ordered Cs2Hf0.5Ti0.5Cl6 in R-3m, at 2 GPa by PBEsol => cell length a 6.982 Å, c-axis length 34.17 Å, volumetric mass density 4.087 g/cm³, mean nearest-neighbour distance 2.622 Å, shortest Cs nearest-neighbour distance 3.469 Å, longest center-to-vertex distance in the Cs coordination polyhedron 3.512 Å